At the PET-MAD-S 1.6 (machine-learned potential) level, the Ru(i) (q = 0) defect in Y3Ru3Zn8 (C2/m, no. 12) (supercell size: 28 atoms, reference: pure elements) shows a ΔEf of 0.45 eV.
At the GGA-PBEsol level, the V(O) (q = 0) defect (site 2 of 3) in LiSc2RuO6 (P21/c, no. 14) (supercell size: 40 atoms, reference: pure elements) (remark: not the ground state) shows a ΔEf of 3.54 eV.
According to PET-OMAD-S (machine-learned potential), the Bi(Ge) (q = 0) defect in Y4GeBi2Te (P2/m, no. 10) (supercell size: 32 atoms, reference: pure elements) has a ΔEf of -0.20 eV.
At the GGA-PBEsol level, the V(Se) (q = 0) defect (site 1 of 3) in Pt4S2Se3Te3 (Pm, no. 6) (supercell size: 24 atoms, reference: pure elements) shows a ΔEf of 1.73 eV.
According to GGA-PBEsol, a neutral Ti-on-Bi antisite in Ti7Bi (I4/mmm) (32-atom cell, Bi-rich) has a ΔEf of 0.88 eV.
According to HSE, the N(i) (q = 0) defect in TiIr2In (P4/mmm, no. 123) (supercell size: 32 atoms, reference: pure elements) (remark: doubtful: it includes the strain energy of another functional's geometry) has a ΔEf of 0.34 eV.
At the r²SCAN+D3(BJ)-ATM level, the Ta(i) (q = 0) defect in VTaO4 (P2/c, no. 13) (supercell size: 24 atoms, reference: pure elements) (remark: doubtful: it includes the strain energy of another functional's geometry) shows a ΔEf of 0.87 eV.
According to GGA-PBEsol, the V(Al) (q = 0) defect (next to 3 Ag and 9 Al) in Ag2Al3 (R-3m, no. 166) (aluminum-rich, 35 atoms/cell) has a ΔEf of 1.08 eV.
At the SevenNet-0 (machine-learned potential) level, the N(C) (q = 0) defect in Ti2TaC2N (P-3m1, no. 164) (supercell size: 24 atoms, reference: pure elements) shows a ΔEf of -1.38 eV.
According to HSE, the Ga(i) (q = 0) defect in AgHg2GaSe4 (I-42m, no. 121) (supercell size: 32 atoms, reference: pure elements) (remark: doubtful: it includes the strain energy of another functional's geometry) has a ΔEf of 2.12 eV.
At the TM level, the V(Pt) (q = 0) defect (site 2 of 3) in Pt5Sn (Cmmm, no. 65) (tin-rich, 36 atoms/cell) (remark: doubtful: it includes the strain energy of another functional's geometry) shows a ΔEf of 1.07 eV.
At the optPBE-vdW level, the Mg(Ba) (q = 0) defect in BaSrMg2Si2 (P4mm, no. 99) (supercell size: 24 atoms, reference: pure elements) (remark: doubtful: it includes the strain energy of another functional's geometry) shows a ΔEf of 1.60 eV.
According to LDA, the V(Ni) (q = 0) defect (site 5 of 6) in Pt2Ni6Ge3Si5 (Pm, no. 6) (supercell size: 32 atoms, reference: pure elements) (remark: doubtful: it includes the strain energy of another functional's geometry) has a ΔEf of 1.83 eV.
At the BEEF-vdW level, a neutral Ge vacancy (site 9 of 9) in Sn6Ge9Si (Cm) (32-atom cell, from the pure elements) (remark: doubtful: it includes the strain energy of another functional's geometry) shows a ΔEf of 0.75 eV.
At the PET-MAD-S 1.6 (machine-learned potential) level, a neutral In vacancy in InGa3NAs3 (Pm) (32-atom cell, from the pure elements) shows a ΔEf of 2.16 eV.
According to PET-OMat-S (machine-learned potential), the V(N) (q = 0) defect (site 6 of 6) in ordered Sc0.75Al0.25N (P2/m, no. 10) (supercell size: 32 atoms, reference: pure elements) has a ΔEf of 3.88 eV.
At the GGA-PBEsol level, a neutral C interstitial in Pd5AuIn6 (P2/m) (24-atom cell, from the pure elements) shows a ΔEf of 3.98 eV.
According to MACE-MPA-0 (machine-learned potential), the V(P) (q = 0) defect (site 1 of 2) in B3P2As (P3m1, no. 156) (supercell size: 24 atoms, reference: pure elements) has a ΔEf of 3.86 eV.
At the LDA level, the Ge(Te) (q = 0) defect (site 1 of 5) in ordered GeS0.375Te0.625 (Pm, no. 6) (supercell size: 32 atoms, reference: pure elements) (remark: doubtful: it includes the strain energy of another functional's geometry) shows a ΔEf of 1.30 eV.
According to HSE, the Mg(In) (q = 0) defect (next to 12 In) in MgIn7 (Fm-3m, no. 225) (magnesium-rich, 32 atoms/cell) (remark: doubtful: it includes the strain energy of another functional's geometry) has a ΔEf of -0.35 eV.
According to r²SCAN, a neutral Y vacancy (next to 2 As, 1 Ga and 3 Se) in Y6GaAs2Se3 (C2/m) (36-atom cell, from the pure elements) has a ΔEf of 3.36 eV.
According to r²SCAN-L, the Sn(i) (q = 0) defect in Cs2SnZn2Te4 (P-1, no. 2) (supercell size: 27 atoms, reference: pure elements) (remark: doubtful: it includes the strain energy of another functional's geometry) has a ΔEf of 2.17 eV.
According to HSE, the P(Ga) (q = 0) defect (next to 2 As and 2 P) in Ga3Al4P2As5 (I-4m2, no. 119) (supercell size: 28 atoms, reference: pure elements) (remark: doubtful: it includes the strain energy of another functional's geometry) has a ΔEf of 3.05 eV.
According to r²SCAN, a neutral Y vacancy (site 3 of 3) in Y5CS5 (P-1) (33-atom cell, from the pure elements) has a ΔEf of 4.16 eV.